| Compound | Symmetry | Method | Remark | Result | observed |
|---|---|---|---|---|---|
| TlInS2-III | P63/mmc | r2SCAN+rVV10 | - | density 6.71 g/cm³; energy above competing phases -30 meV/atom; cohesive energy 3.50 eV/atom | - |
| B3 H12 K1 Zn1 | R3, rhombohedral | HSE06 | - | calculated band gap 7.34 eV | - |
| Mo1 Si1 Zr1 | Pnma, orthorhombic | r2SCAN, for the best-conducting or the mean polarisation | - | energy of the lowest plasmon for the best-conducting or the mean polarisation 19.77 eV | - |
| Mg1 Pd1 Sn1 | Pnma, orthorhombic | r2SCAN | - | width of the hyperbolic range of photon energy 0.00 eV; chroma C* 6; lightness L* 85; redness a* 2; yellowness b* 6; least plasma energy over polarisations 4.48 eV | - |
| N2 Rh1 Zr2 | I4/mmm, tetragonal | PBEsol | - | phonon-limited resistivity at 300 K along the best direction 10.92 μΩ cm; ratio of the highest to the lowest resistivity by direction 5.87; phonon-limited resistivity at 77 K by Ziman's formula 1.76 μΩ cm; rise of the phonon-limited resistivity with temperature at 300 K 0.41 % per K; Drude lifetime of the electrons at 300 K 11.8 fs; plasma energy in PBEsol 5.24 eV | - |
| beta-GaAlO3 | - | r2SCAN, of the electrons alone, at long wavelengths | - | refractive index 1.827; birefringence 0.046 | - |
| As1 Bi1 Ca2 Zn1 | Cmc21, orthorhombic | r2SCAN | - | volume 26.8 Å³ per atom | - |
| Ba3 Br2 O4 Te1 | Amm2, orthorhombic | r2SCAN+rVV10 | - | volume 23.5 Å³ per atom | - |
| ordered Cs0.5Rb0.25K0.25I | Pmm2, orthorhombic | r2SCAN+rVV10 | - | volume 43.5 Å³ per atom | - |
| H3 Li1 O5 S1 | P1, triclinic | r2SCAN | without LO-TO splitting | highest zone-center phonon 2928 cm⁻¹ | - |
| Na2 O3 Ti1 | P21/c, monoclinic | r2SCAN+rVV10 | - | density 3.00 g/cm³; energy above competing phases 24 meV/atom; cohesive energy 5.30 eV/atom | Na2 O3 Ti1 (phase not stated): density 3.19 g/cm³ |
| Pd1 Se1 Te1 | P-3m1, trigonal | r2SCAN+rVV10 | - | mean absorption of a small sphere in water from 700 to 1350 nm 3.2 μm² per μm³; mean absorption of a small sphere in water from 400 to 700 nm 13.5 μm² per μm³ | - |
| Br1 O1 Sb1 | P21/m, monoclinic | HSE06 | - | calculated band gap 2.36 eV | - |
| Ca1 Ge2 | I41/amd, tetragonal | r2SCAN | - | formation energy -0.43 eV per atom | - |
| YZnAlSi | Pmm2 | r2SCAN | - | magnetic moment 0.00 μB per atom | - |
| K2AgPBr6 | R-3 | r2SCAN+rVV10 | - | volume 29.1 Å³ per atom | - |